DFT results

At the PET-MAD-S 1.6 (machine-learned potential) level, the (110) facet of TiW₄ (#87) (10.0 Å thick) shows a γ_surf of 4.06 J m⁻².
According to r²SCAN, Ga on the Co site in γ′-TiCo₃ (1 out of 24) (remark: doubtful: the cells may differ in a second way, such as a distortion that only some of them made, so their differences needn't come from the stated change) has a DOS within ~0.4 eV of E_F of 0.692 states/eV per atom, a spin polarization near E_F of -80.23 %, a M_tot per cell of 19.2 μB and a largest local spin magnetic moment μ_spin of 1.765 μB.